## O-Hf2 dangling bond near the amorphous-HfO₂/monolayer-MoS₂ heterointerface, 1.5 Å into the amorphous HfO2 from interface 2, total charge 0, reaction: O-H + H′2 → O-H′ + HH′
HSE06+D3(BJ) results
remark: one path at one site in one model; may include a change elsewhere in the stack; not checked against measurements
initial-state energy EIS referenced to the isolated neutral passivated dangling bond and H₂(g): 0.01 eV
saddle-point energy measured from the neutral passivated site and a gas-phase H₂ molecule at infinite separation: 1.93 eV
product-state energy referenced to the isolated neutral passivated defect and gaseous H₂: 0.29 eV

## an As dangling bond (backed by two Ga and one Al) near the interface of Al2O3 on As-terminated GaAs(001), 1.0 Å into the GaAs from interface 2, the lower As-terminated (001) face of GaAs against Al2O3, total charge 0, reaction: As-H + H′2 → As-H′ + HH′
HISS results
remark: one path at one site in one model; not checked against measurements
initial-state energy EIS referenced to the isolated neutral passivated dangling bond and H₂(g): 0.30 eV
product-state energy referenced to the isolated neutral passivated defect and gaseous H₂: 0.11 eV

## O-Al2 dangling bond near the amorphous-Al₂O₃/monolayer-WSe₂ heterointerface, 1.3 Å into the amorphous Al2O3 from interface 1, total charge 0, reaction: O-H + H′2 → O-H′ + HH′
HSE06+D3(BJ) results
remark: one path at one site in one model; not checked against measurements
initial-state energy EIS referenced to the isolated neutral passivated dangling bond and H₂(g): 0.33 eV
saddle-point energy measured from the neutral passivated site and a gas-phase H₂ molecule at infinite separation: 1.15 eV
product-state energy referenced to the isolated neutral passivated defect and gaseous H₂: 0.33 eV